DFT results

r²SCAN gives a Ga atom (neighbours O at 1.95, 1.97, 2.02, 2.04 and 2.10 Å; H at 1.66 Å; nearest metal Zn at 2.74 Å; 1.66 Å from the defect) at interstitial H (charge -1; as H on metal; nearest metals Ga at 1.7 Å, Zn at 1.8 Å, Ga at 2.8 Å, Ga at 3.0 Å and Ga at 3.1 Å) in a-InGaZnO (In:Ga:Zn = 1:4:1) (remark: not checked against measurements; a learned potential made the glass; usually not the lowest form at this charge; without the cell's charged background, about 0.2 eV higher per unit of positive charge; with the core hole its sign may differ) an initial-state ΔBE(Ga 1s) vs. the Ga mean in the defect-free film of -0.34 eV and a defect-induced initial-state shift in the Ga 1s binding energy of the same atom of -0.37 eV.

r²SCAN gives a Ga atom (bonded to 4 O; 3.83 Å from the defect) at interstitial H (charge -1; as a hydroxyl; nearest metals Ga at 2.4 Å, Zn at 2.5 Å, Zn at 2.6 Å, Zn at 2.6 Å and Ga at 2.7 Å) in a-Ga-Zn-O (cation ratio Ga:Zn = 2:1) (remark: not checked against measurements; a learned potential made the glass; metals trap two of the electrons; includes a lasting rearrangement of the glass; without the cell's charged background, about 0.2 eV higher per unit of positive charge; with the core hole its sign may differ) an initial-state ΔBE(Ga 1s) vs. the Ga mean in the defect-free film of 0.11 eV and a defect-induced initial-state shift in the Ga 1s binding energy of the same atom of 0.15 eV.

r²SCAN gives a Ga atom (bonded to 5 O; 4.00 Å from the defect) at an O vacancy holding one H (charge -1; as H on metal; the missing O was bonded to 3 Ga; nearest metals Ga at 1.6 Å, Ga at 1.9 Å, Ga at 2.1 Å, Ga at 3.2 Å and Ga at 3.4 Å) in amorphous Ga2O3 (remark: not checked against measurements; a learned potential made the glass; metals trap two of the electrons; without the cell's charged background, about 0.2 eV higher per unit of positive charge; with the core hole its sign may differ) an initial-state ΔBE(Ga 1s) vs. the Ga mean in the defect-free film of 0.00 eV and a defect-induced initial-state shift in the Ga 1s binding energy of the same atom of 0.19 eV.

r²SCAN gives a Ga atom (bonded to 4 O; 3.38 Å from the defect) at an O vacancy holding two H (charge +2; as one H on metal and a hydroxyl; the missing O was bonded to 1 Ga and 3 Zn; nearest metals Zn at 1.7 Å, Zn at 2.0 Å, Zn at 2.9 Å, Ga at 3.0 Å and Zn at 3.1 Å) in a-Ga-Zn-O (cation ratio Ga:Zn = 1:2) (remark: not checked against measurements; a learned potential made the glass; includes a lasting rearrangement of the glass; without the cell's charged background, about 0.2 eV higher per unit of positive charge; with the core hole its sign may differ) an initial-state ΔBE(Ga 1s) vs. the Ga mean in the defect-free film of 0.01 eV and a defect-induced initial-state shift in the Ga 1s binding energy of the same atom of -0.02 eV.

r²SCAN predicts that a Ga atom (bonded to 4 O; 2.84 Å from the defect) at interstitial H (charge +1; as a hydroxyl; nearest metals Ga at 2.3 Å, Ga at 2.4 Å, Ga at 2.7 Å, Ga at 2.8 Å and In at 2.9 Å) in a-In-Ga-O (cation ratio In:Ga = 1:1) (remark: not checked against measurements; a learned potential made the glass; without the cell's charged background, about 0.2 eV higher per unit of positive charge; with the core hole its sign may differ) has an initial-state ΔBE(Ga 1s) vs. the Ga mean in the defect-free film of -0.14 eV and a defect-induced initial-state shift in the Ga 1s binding energy of the same atom of 0.24 eV.

r²SCAN predicts that a Ga atom (bonded to 5 O; to 6 O without the defect; 3.88 Å from the defect) at an O vacancy (charge +2; the missing O was bonded to 2 In and 1 Ga; nearest metals In at 1.6 Å, Ga at 2.6 Å, In at 2.6 Å, Ga at 3.1 Å and Ga at 3.6 Å) in a-In-Ga-O (cation ratio In:Ga = 1:2) (remark: not checked against measurements; a learned potential made the glass; includes a lasting rearrangement of the glass; without the cell's charged background, about 0.2 eV higher per unit of positive charge; with the core hole its sign may differ) has an initial-state ΔBE(Ga 1s) vs. the Ga mean in the defect-free film of -0.30 eV and a defect-induced initial-state shift in the Ga 1s binding energy of the same atom of -0.03 eV.

r²SCAN predicts that a Ga atom (bonded to 4 O; 3.38 Å from the defect) at interstitial H (charge -1; as H on metal; nearest metals Ga at 1.6 Å, Zn at 2.1 Å, Ga at 2.9 Å, Zn at 3.0 Å and Zn at 3.3 Å) in a-Ga-Zn-O (cation ratio Ga:Zn = 1:1) (remark: not checked against measurements; a learned potential made the glass; usually not the lowest form at this charge; without the cell's charged background, about 0.2 eV higher per unit of positive charge; with the core hole its sign may differ) has an initial-state ΔBE(Ga 1s) vs. the Ga mean in the defect-free film of 0.03 eV and a defect-induced initial-state shift in the Ga 1s binding energy of the same atom of -0.01 eV.

r²SCAN gives a Ga atom (bonded to 3 O and 1 H; to 4 O without the defect; 1.52 Å from the defect) at an O vacancy holding one H (charge +1; as H on metal; the missing O was bonded to 3 Ga; nearest metals Ga at 1.5 Å, Ga at 1.9 Å, Ga at 3.4 Å, Ga at 3.6 Å and Ga at 3.6 Å) in a-In-Ga-O (cation ratio In:Ga = 1:5) (remark: not checked against measurements; a learned potential made the glass; includes a lasting rearrangement of the glass; without the cell's charged background, about 0.2 eV higher per unit of positive charge; with the core hole its sign may differ) an initial-state ΔBE(Ga 1s) vs. the Ga mean in the defect-free film of 0.26 eV and a defect-induced initial-state shift in the Ga 1s binding energy of the same atom of 0.23 eV.

r²SCAN predicts that a Ga atom (bonded to 4 O; 3.60 Å from the defect) at interstitial H (charge -1; as a hydroxyl; nearest metals Ga at 2.3 Å, Ga at 2.3 Å, Zn at 3.0 Å, Ga at 3.0 Å and Ga at 3.1 Å) in a-Ga-Zn-O (cation ratio Ga:Zn = 5:1) (remark: not checked against measurements; a learned potential made the glass; the structure isn't a minimum in HSE06; metals trap two of the electrons; without the cell's charged background, about 0.2 eV higher per unit of positive charge; with the core hole its sign may differ) has an initial-state ΔBE(Ga 1s) vs. the Ga mean in the defect-free film of -0.06 eV and a defect-induced initial-state shift in the Ga 1s binding energy of the same atom of -0.15 eV.

r²SCAN predicts that a Ga atom (bonded to 4 O; 3.33 Å from the defect) at an O vacancy with one H 2.3 Å away (charge +1; as H on metal; the missing O was bonded to 1 In, 1 Ga and 1 Zn; the metals nearest to the vacant site are In at 2.1 Å, Zn at 2.4 Å, Ga at 3.3 Å, In at 3.5 Å and Zn at 3.7 Å) in InGaZnO4 (amorphous, low density, 5.24 g/cm³) (remark: not checked against measurements; a learned potential made the glass; includes a lasting rearrangement of the glass; without the cell's charged background, about 0.2 eV higher per unit of positive charge; with the core hole its sign may differ) has an initial-state ΔBE(Ga 1s) vs. the Ga mean in the defect-free film of 0.63 eV and a defect-induced initial-state shift in the Ga 1s binding energy of the same atom of 0.34 eV.

r²SCAN gives a Ga atom (bonded to 5 O; 3.65 Å from the defect) at an O vacancy (charge +2; the missing O was bonded to 2 Ga and 1 Zn; nearest metals Zn at 2.1 Å, Ga at 2.3 Å, Ga at 2.9 Å, Ga at 3.0 Å and Zn at 3.7 Å) in amorphous In-Ga-Zn oxide (In:Ga:Zn = 1:2:1) (remark: not checked against measurements; a learned potential made the glass; without the cell's charged background, about 0.2 eV higher per unit of positive charge; with the core hole its sign may differ) an initial-state ΔBE(Ga 1s) vs. the Ga mean in the defect-free film of 0.27 eV and a defect-induced initial-state shift in the Ga 1s binding energy of the same atom of 0.25 eV.